First-principles data

compound & space group & case & experiment & method & remark & result \\
\hline
trigonal WMo₂S₄Se₂ & #156 & Se-site Br (next to 3 Mo), on 1 of 8 sublattice sites & - & rev-vdW-DF2 & - & length of lattice vector a 3.210 angstrom; unit cell dimension c 18.90 angstrom; average nearest-neighbor distance at the 3-coordinate dopant site 2.632 angstrom; relative variation of the volume per atom 0.203 % \\
beta-brass (CuZn) & Pm-3m & Nb substituting for Zn, 1 in 16 & - & DFT (PBEsol) & - & length of lattice vector a 2.931 angstrom; average nearest-neighbor distance at the 8-coordinate dopant site 2.605 angstrom; relative variation of the volume per atom 1.947 % \\
monoclinic InGaAl₂O₆ & #8 & - & - & SevenNet-0 (machine-learned potential) & - & v_t (polycrystal) 3.399 km/s; θ_D from the mean sound velocity 507.7 K \\
orthorhombic ordered RuP₀.₅As₀.₅ & #31 & - & - & WC & doubtful: it includes the strain energy of another functional's geometry & ΔE_f -0.4 eV per atom \\
(010) orthorhombic TiCoNi₂Al₂ surface & #38 & t_film = 8.1 Å & - & DFT (PBEsol) & - & DOS within ~0.2 eV of E_F 0.772 states/eV per atom \\
BaSrTi2O6 & P4mm & F substituting for O (site 2 of 4), 1 in 24 & - & DFT (PBE) & - & substitutional energy -0.6 eV \\
(112̄0) trigonal ordered Ge₂.₅Si₀.₅C surface & #156 & t_film = 3.6 Å & - & r2SCAN+D3(BJ) & doubtful: it includes the strain energy of another functional's geometry & E_surf 0.7 J m-2 \\
(101̄0) zinc oxide surface & - & t_film = 11.4 Å & - & PET-OMAD-S (machine-learned potential) & - & E_surf 1.0 J m-2 \\
orthorhombic CrGe₂SeS₂ & #71 & - & - & DFT (PBEsol) & - & DOS within ~0.4 eV of E_F 0.275 states/eV per atom; degree of spin polarisation around E_F 88.99 %; largest atomic spin magnetic moment 3.510 μB \\
(010) monoclinic ordered Hf₀.₅Zr₀.₅O₂ surface & #14 & t_film = 7.3 Å & - & DFT (LDA) & doubtful: it includes the strain energy of another functional's geometry & E_surf 1.6 J m-2 \\
monoclinic SnGe₃HfSiN₈ & #6 & - & - & PET-MAD-S 1.6 (machine-learned potential) & - & v_t (polycrystal) 2.857 km/s; θ_D from the mean sound velocity 403.0 K \\
wurtzite cadmium sulfide & #186 & - & band gap 2.42 eV (hexagonal) & PBE0@PBE & - & calculated bandgap 2.7 eV \\